{"formula": "heavily doped CdTe (F-43m) with 6.25% substitution of Te by Cl ([Cl] = 9.0×10²⁰ cm⁻³)", "case": "periodic array of neutral dopants, at the undoped r2SCAN+rVV10 lattice, no spin-orbit coupling", "xc": "DFT (r2SCAN)", "remark": "the same calculation in HSE06 missed its lab check; the Fermi level is uncertain; the sampled k-points may miss some valleys", "Fermi level above the valence band edge [eV]": 2.167, "rise of the absorption edge [eV]": 1.094}
{"formula": "H_O-doped TiO2 anatase (I41/amd) at 1.56% O-site occupancy (9.1×10^20 cm^-3)", "case": "periodic array of neutral dopants, at the undoped r2SCAN lattice, no spin-orbit coupling", "xc": "TASK on r2SCAN geometries", "remark": "the same calculation in HSE06 missed its lab check", "Fermi level above the valence band edge [eV]": 3.378, "optical effective mass of the electrons [m_e]": 0.970, "unscreened plasma energy [eV]": 1.14}
{"formula": "bulk ZnO (P63mc) in which hafnium occupies 6.25% of the zinc positions (impurity density 2.6×10²¹ cm⁻³)", "case": "periodic array of neutral dopants, at the undoped r2SCAN lattice, site symmetry 3m, no spin-orbit coupling", "xc": "DFT (r2SCAN)", "remark": "the same calculation in HSE06 missed its lab check; another form is close in energy, and other methods may prefer it; the Fermi level is uncertain", "Fermi level above the valence band edge [eV]": 3.294, "rise of the absorption edge [eV]": 2.407}
{"formula": "molybdenum-doped P6₃mc ZnO with 1.39% substitution on the zinc sublattice (5.9×10²⁰ dopant atoms/cm³)", "case": "periodic array of neutral dopants, at the undoped r2SCAN lattice, site symmetry 3m, no spin-orbit coupling", "xc": "TASK on r2SCAN geometries", "remark": "the same calculation in HSE06 missed its lab check; the Fermi level is uncertain", "Fermi level above the valence band edge [eV]": 3.143, "rise of the absorption edge [eV]": 1.216}
{"formula": "CdTe (F-43m) with Al on 3.12% of the Cd sites (4.5×10²⁰ cm⁻³)", "case": "periodic array of neutral dopants, at the undoped r2SCAN+rVV10 lattice, no spin-orbit coupling", "xc": "HSE06 on r2SCAN geometries", "remark": "this method missed its lab check; the sampled k-points may miss some valleys", "Fermi level above the valence band edge [eV]": 2.514, "rise of the absorption edge [eV]": 1.077, "optical effective mass of the electrons [m_e]": 0.347, "unscreened plasma energy [eV]": 1.34}
{"formula": "AlAs (F-43m) with Si on 1.56% of the Al sites (3.4×10²⁰ cm⁻³)", "case": "periodic array of neutral dopants, at the undoped r2SCAN lattice, no spin-orbit coupling", "xc": "LAK on r2SCAN geometries", "remark": "the same calculation in HSE06 missed its lab check", "Fermi level above the valence band edge [eV]": 2.316, "optical effective mass of the electrons [m_e]": 0.429, "unscreened plasma energy [eV]": 1.05}
{"formula": "Pmc21 MgZnO2 doped with 2.6×10^21 cm^-3 F on O sites (6.25% substitution)", "case": "ordered alloy, periodic array of neutral dopants, site beside 2 Mg and 2 Zn, at the undoped r2SCAN lattice, site symmetry m, no spin-orbit coupling", "xc": "TASK on r2SCAN geometries", "remark": "the same calculation in HSE06 missed its lab check; another form is close in energy, and other methods may prefer it", "Fermi level above the valence band edge [eV]": 5.014, "rise of the absorption edge [eV]": 1.262, "optical effective mass of the electrons [m_e]": 0.603, "unscreened plasma energy [eV]": 2.46}
{"formula": "Zn2SnO4 (P4122) with 6.25% of the O sites occupied by Cl (3.1×10²¹ cm⁻³)", "case": "periodic array of neutral dopants, site beside 3 Zn and 1 Sn, at the undoped r2SCAN lattice, no spin-orbit coupling", "xc": "TASK on r2SCAN geometries", "remark": "the same calculation in HSE06 missed its lab check", "Fermi level above the valence band edge [eV]": 4.587, "rise of the absorption edge [eV]": 1.693, "optical effective mass of the electrons [m_e]": 0.653, "unscreened plasma energy [eV]": 2.55}
{"formula": "F-43m phase of ZnTe with Al-for-Zn substitution at 6.25% of the Zn positions (doping level 1.1×10²¹ cm⁻³)", "case": "periodic array of neutral dopants, at the undoped r2SCAN+rVV10 lattice, no spin-orbit coupling", "xc": "HSE06 on r2SCAN geometries", "remark": "this method missed its lab check; the sampled k-points may miss some valleys", "Fermi level above the valence band edge [eV]": 2.921, "rise of the absorption edge [eV]": 0.722, "optical effective mass of the electrons [m_e]": 0.278, "unscreened plasma energy [eV]": 2.35}
{"formula": "AlAs (F-43m) with Si on 6.25% of the Al sites (1.4×10²¹ cm⁻³)", "case": "periodic array of neutral dopants, at the undoped r2SCAN lattice, no spin-orbit coupling", "xc": "LAK on r2SCAN geometries", "remark": "the same calculation in HSE06 missed its lab check; the Fermi level is uncertain", "Fermi level above the valence band edge [eV]": 2.483}
{"formula": "germanium-doped P6₃mc InN with 1.39% substitution on the indium sublattice (4.5×10²⁰ dopant atoms/cm³)", "case": "periodic array of neutral dopants, at the undoped r2SCAN lattice, no spin-orbit coupling", "xc": "LAK on r2SCAN geometries", "remark": "the same calculation in HSE06 missed its lab check", "Fermi level above the valence band edge [eV]": 1.506, "rise of the absorption edge [eV]": 1.263, "optical effective mass of the electrons [m_e]": 0.326, "unscreened plasma energy [eV]": 1.37}
{"formula": "MgZnO2 (Pmc21) with Nb on 6.25% of the Zn sites (1.3×10²¹ cm⁻³)", "case": "ordered alloy, periodic array of neutral dopants, at the undoped r2SCAN lattice, no spin-orbit coupling", "xc": "TASK on r2SCAN geometries", "remark": "the same calculation in HSE06 missed its lab check", "Fermi level above the valence band edge [eV]": 4.690, "rise of the absorption edge [eV]": 0.920, "optical effective mass of the electrons [m_e]": 0.549, "unscreened plasma energy [eV]": 1.82}
{"formula": "c-BN:Se (F-43m) with Se_N on 3.12% of N sites, 2.7×10²¹ cm⁻³", "case": "periodic array of neutral dopants, at the undoped r2SCAN lattice, no spin-orbit coupling", "xc": "TASK on r2SCAN geometries", "remark": "the same calculation in HSE06 missed its lab check; the Fermi level is uncertain", "Fermi level above the valence band edge [eV]": 5.680}
{"formula": "BAs (F-43m) with S on 6.25% of the As sites (2.3×10²¹ cm⁻³)", "case": "periodic array of neutral dopants, at the undoped r2SCAN lattice, no spin-orbit coupling", "xc": "HSE06 on r2SCAN geometries", "remark": "this method missed its lab check; the Fermi level is uncertain", "Fermi level above the valence band edge [eV]": 2.227}
{"formula": "α-Ga2O3 in space group R-3c with F on 1.04% of its O sites, N(F) = 6.5×10²⁰ cm⁻³", "case": "periodic array of neutral dopants, at the undoped r2SCAN lattice, no spin-orbit coupling", "xc": "LAK on r2SCAN geometries", "remark": "the same calculation in HSE06 missed its lab check", "Fermi level above the valence band edge [eV]": 4.657, "optical effective mass of the electrons [m_e]": 0.376, "unscreened plasma energy [eV]": 1.54}
{"formula": "Ti-doped β-Ga2O3 (C2/m, 1.67% of Ga sites substituted, 6.3×10²⁰ cm⁻³)", "case": "periodic array of neutral dopants, site beside 6 O, at the undoped r2SCAN lattice, no spin-orbit coupling", "xc": "LAK on r2SCAN geometries", "remark": "the same calculation in HSE06 missed its lab check; dopant states pin the Fermi level, so the carrier count is an estimate", "Fermi level above the valence band edge [eV]": 3.462, "rise of the absorption edge [eV]": 0.219}